crystal & space group & functional & remark & highest optical phonon frequency at Γ [cm⁻¹] \\
\hline
Mg$_{2}$VN$_{3}$ & #15 & PET-MAD-S 1.6+D3(BJ) (machine-learned potential) & without LO-TO splitting & 772 \\